Y4As3N in Pm-3m, cubic was studied in DFT-PBEsol, where its Debye temperature (elastic) equals 395.0 K.
Mg2PtPd in P4/mmm was studied in DFT-PBEsol, where its Debye temperature (elastic) equals 317.8 K.
Within HISS, ScPbIO6 in P312, trigonal is found to have a Debye temperature (elastic) of 355.7 K.
TaNiAl in P-6m2, hexagonal was studied in DFT-PBEsol, where its Debye temperature (elastic) equals 391.3 K.
Ga3AlAsSb3 in Cm, monoclinic was studied in MACE-MPA-0 (machine-learned potential), where its Debye temperature (elastic) equals 251.5 K.
Ca4Zn3CdSi4 in Imm2, orthorhombic was studied in PET-MAD-S 1.6 (machine-learned potential), where its Debye temperature (elastic) equals 401.2 K.
Within DFT-PBEsol, SrBe2PAs in I4mm, tetragonal is found to have a Debye temperature (elastic) of 385.6 K.
Ba2CaTe3 in P-3m1, trigonal was studied in DFT-PBEsol, where its Debye temperature (elastic) equals 191.9 K.
Within DFT-PBEsol, WCuIrRh in I-4m2, tetragonal is found to have a Debye temperature (elastic) of 387.1 K.
InGa2SbAs2 in Cm, monoclinic was studied in DFT-PBEsol, where its Debye temperature (elastic) equals 270.1 K.
Cu2HgCl2Br2 in C2, monoclinic was studied in GFN1-xTB (tight binding), where its Debye temperature (elastic) equals 134.5 K.
TeSe in C2, monoclinic was studied in DFT-PBEsol, where its Debye temperature (elastic) equals 197.4 K.
LiYSTe in P3m1, trigonal was studied in DFT-PBEsol, where its Debye temperature (elastic) equals 217.0 K.
Within DFT-PBEsol, Cd2Zn4S3Se3 in P3m1, trigonal is found to have a Debye temperature (elastic) of 259.6 K.
ScPdCoIn in F-43m, cubic was studied in DFT-PBEsol, where its Debye temperature (elastic) equals 323.7 K.
Within DFT-HSE06, ScNi4Ga in Cmmm, orthorhombic is found to have a Debye temperature (elastic) of 433.4 K.